DFT results

1. m-hafnium(IV) oxide, Ru interstitial, q = -1, S = 1/2, approximately C1 symmetry: r2SCAN on HSE06 geometries (remark: this charge is never the stable one) total net spin on hafnium atoms -0.01 electrons, total net spin on oxygen atoms 0.18 electrons, total net spin on ruthenium atoms 0.83 electrons
2. HfZrO4 in Pc, N on O's site next to a vacancy of O, polar orthorhombic phase, Hf and Zr in alternate (001) planes, charge 0, spin 1/2, on the O site with 1 Hf and 2 Zr at a mean 2.11 Å and the O site with 2 Hf and 2 Zr at a mean 2.19 Å, about C1 symmetry: PBEsol on HSE06 geometries total net spin on hafnium atoms 0.20 electrons, total net spin on nitrogen atoms 0.06 electrons, total net spin on oxygen atoms 0.30 electrons, total net spin on zirconium atoms 0.45 electrons
3. HfSiO4 in I41/amd, vacancy of O next to a vacancy of Si, charge -1, spin 1/2, about C1 symmetry: r2SCAN on HSE06 geometries (remark: this charge is never the stable one) total net spin on hafnium atoms -0.01 electrons, total net spin on oxygen atoms 1.00 electrons, total net spin on silicon atoms 0.01 electrons